Computed values

one additional F atom incorporated in an amorphous Ti35Al15N50 matrix, mean over cells, at the most stable site | r2SCAN (remark: a most stable site has a host atom moved to another place, and a lower one may have been missed; a learned potential made the glass) | coordination number of F: 2.3